Task: estimate the rev-vdW-DF2 result for PbTiCSe (P3m1, trigonal).
Answer: E_form 0.0 eV/atom

Task: estimate the PET-OMat-S (machine-learned potential) result for CsRe2P2 (I4/mmm).
Answer: E_form -0.2 eV/atom

Task: estimate the PBE+D3(BJ) result for NbSn2S5Se (P3m1, trigonal).
Answer: E_form -0.7 eV/atom

Task: estimate the LDA result for WCu (Cmme, orthorhombic).
Answer: E_form 0.2 eV/atom